First-principles data

- Ge2Sn5C5 in Cm, #8: PBE first-shell ⟨d⟩ at the Sn site 2.483 Å
- CsCl-type MnNi, (110) in-plane biaxial strain of +1.2%: PBE (remark: not the ground state) average DOS within approximately ±0.4 eV of the Fermi level 0.861 states/eV per atom, largest local spin magnetic moment μ_spin 3.347 μB, strain energy per atom 2.536 meV/atom, average in-plane stress (σxx + σyy)/2 (tensile > 0) 2.973 GPa
- Sc2InGaO6 in P1, P1 order with 57% unlike pairs: PBEsol (remark: doubtful: it includes the strain energy of another functional's geometry) relative energy vs. the Cm ordering with 29% heteroatomic pairs -7.850 meV/atom
- half-Heusler MgCuSb in F-43m, -1.5% biaxial strain in the (001) plane: AM05 average DOS within approximately ±0.2 eV of the Fermi level 0.137 states/eV per atom, strain energy per atom 3.466 meV/atom, average in-plane stress (σxx + σyy)/2 (tensile > 0) -1.820 GPa
- PdPtGe in Pm, #6, (010) in-plane biaxial strain of +0.8%: PBE average volume per atom 16 Å³/atom
- CaMgCd2Cl8 in P2/m, #10, applied [010]–[100] shear of +2.25%: PBEsol+D3(BJ) electron band mass 0.45 mₑ
- ordered GeS0.25Se0.75 in Pm, #6, (001) in-plane biaxial strain of -1%: LDA (remark: doubtful: the k-points may have missed a band edge, or a crossing of bands) hole conductivity effective mass (directional harmonic mean) 0.577 mₑ
- LaLuO3 in P3m1: r²SCAN hole conductivity effective mass (directional harmonic mean) 1.252 mₑ
- ScB2N3 in C2/m, #12, in the unit cell of AlB2N3: rVV10 mean nearest-neighbour distance 1.527 Å, mean distance d_avg of the 3 nearest atoms from the Sc site 2.001 Å
- TaReSi in Ima2: vdW-DF-cx average DOS within approximately ±0.4 eV of the Fermi level 0.490 states/eV per atom
- HfTaMoC3 in P-3m1, #164, P-3m1 ordered phase, 0% dissimilar pairs: TPSS average DOS within approximately ±0.4 eV of the Fermi level 0.350 states/eV per atom
- Hg3ZnCdSeTe4 in Cm, #8: LDA calculated band-gap energy 0.0 eV
- rutile WO2 in P42/mnm: revTPSS average DOS within approximately ±0.2 eV of the Fermi level 0.243 states/eV per atom
- nickel tantalate (NiTa2O6) in P42/mnm, #136, spin polarisation off: LDA unit cell dimension a 4.660 Å, unit cell dimension c 8.936 Å, ρ 8.841 g/cm3, mean nearest-neighbour distance 1.979 Å [experiment: NiTa2O6 (trirutile, P42/mnm): a = 4.722, c = 9.15 Å]
- LuNiBi in F-43m, #216, in the unit cell of LuNiSb: PBEsol mean nearest-neighbour distance 2.674 Å, mean distance d_avg of the 4 nearest atoms from the Bi site 2.674 Å
- ScYAl2O6 in Imm2, #44: MACE-MPA-0+D3(BJ) (machine-learned potential) E_f -3.5 eV per atom